Simulation summary

When a C atom (in C7H5CoO2; bonded to O and Co) of reacted CoCp(CO)2 (inserted into a surface Si-O bond) on dehydrated a-SiO2 (strained, exposed Si sites, 1.4 free OH nm⁻²) (coverage 0.69 × 10¹⁴ cm⁻²) is calculated with r2SCAN ΔSCF on r2SCAN+rVV10 geometries (remark: not checked against measurements; one small patch, and a learned potential made the glass; the surface is metastable, as it has a lower form; other products may be lower; less sure, as electrons probably drifted into a level that the hole pulls down), the core-level C 1s binding-energy shift (relative to C bonded to O and Co in gaseous CoCp(CO)2) is 0.53 eV and the final-state (screening) part of the C 1s shift (relative to C bonded to O and Co in gaseous CoCp(CO)2) is -0.79 eV.
We ran harmonic transition-state theory on RPBE//rev-vdW-DF2 on the elementary step CH2CH(O)CHCH* + * → CH2CHO* + C2H2* on Mo(110) (remark: the barrier may be too low, as DFT didn't follow the whole path) and found that its log10 k_fwd (s⁻¹) at 200 °C is 9.9, its log10 k_fwd (s⁻¹) at 300 °C is 10.4, its log10 k_fwd (s⁻¹) at 400 °C is 10.9 and its log10 kb (s⁻¹ per site, unit coverages) at 300 °C is -0.6.
When the point defect Ge(Zr) in monoclinic ZrO2 (q = -1, S = 1/2, approximately C1 symmetry) is calculated with r2SCAN on HSE06 geometries (remark: this charge is never the stable one), the spin population summed over all Ge atoms is 0.48 electrons, the spin population summed over all O atoms is 0.46 electrons and the spin population summed over all Zr atoms is 0.06 electrons.
We ran RPBE//r2SCAN+rVV10 on the reaction O-H* + O-Hf(MeCp)2(OMe)* → (O)2Hf(MeCp)2* + MeOH (later ligand exchange; following O-H* + Hf(MeCp)2Me(OMe) → O-Hf(MeCp)2(OMe)* + CH4; the grafted Hf is bonded to one O of the surface) on hydroxylated monoclinic HfO2(-111), with 2.3 terminal OH and 2.3 bridging OH per nm² (1.31 nm² cell) (remark: r2SCAN+rVV10 missed its lab check on barriers; other bonds change too) and found that its activation energy is 1.38 eV, its activation energy of the reverse reaction starting from the adsorbed products is 0.04 eV and its ΔE‡_overall, largest rise from any state to a subsequent one, desorption step included is 1.38 eV.